Calculated properties

* Au diffusing along the Σ11 (113)[1-10] STGB of fcc Cu: RPBE (remark: the same calculation in r2SCAN missed its lab check) Au_Cu–V_Cu pair migration barrier along [1-10] 0.43 eV, Au_Cu–V_Cu pair migration barrier along [33-2] 0.86 eV